Sr2Ca2As2Se (I4/mmm), 1 GPa by GGA-PBEsol → volume 30.5 Å3/atom
NbP6O12 (R-3) by vdW-DF2 → volume 15.5 Å3/atom
ScAuSn5 (P4/mmm) by N12 → volume 24.5 Å3/atom
Na2AgAuTe2 (Pmmn) by r2SCAN meta-GGA → volume 26.6 Å3/atom